First-principles data

rev-vdW-DF2 gives the reaction Ru(CH2CHCHCH2)(PhEt)* → Ru(PhEt)* + CH2CHCHCH2* on Ru(10-15) precovered with 1.2 PhEt per nm² (1.69 nm² cell, PhEt: ethylbenzene) (remark: the barrier may be too high, as the path starts above the reactants' lowest state; the saddle has no imaginary mode on a rigid slab) a TS Ru···C distance (bond cleavage) of 3.07 Å, a Q_ads^TS (Bader, net) of -0.78 e and a zero-point energy contribution to the forward activation barrier of 0.00 eV.